With PBE, we obtain for rhombohedral Ga₆P₅As (R3) an average electron effective mass of 0.17 m₀.
Calculations on monoclinic Mg₅ZnO₆ (C2/m) (+2% biaxial strain parallel to (001)) with PBE yield an average electron effective mass of 0.31 m₀.
Calculations on cubic SnSiO₄ (F4̄3m) with PBE+rVV10L yield an average electron effective mass of 0.47 m₀.
With MS2, we obtain for monoclinic titanium orthosilicate (C2) (+1% biaxial strain parallel to (001)) (remark: doubtful) an average electron effective mass of 7.02 m₀.
With GLLB-SC, we obtain for rock-salt SrSe (Fm-3m) an average electron effective mass of 0.42 m₀.
Calculations on magnesium monoxide with PBE yield an average electron effective mass of 0.35 m₀.
With PBEsol, we obtain for NaLaO2 (R-3m) an average electron effective mass of 0.45 m₀.
Calculations on aluminium antimonide (+1% [111] uniaxial strain) with r2SCAN (remark: doubtful: the k-points may have missed a band edge, or a crossing of bands) yield an average electron effective mass of 0.34 m₀. Experiment gives unstrained AlSb (F-43m) an electron mass of 0.3 m_e (optical).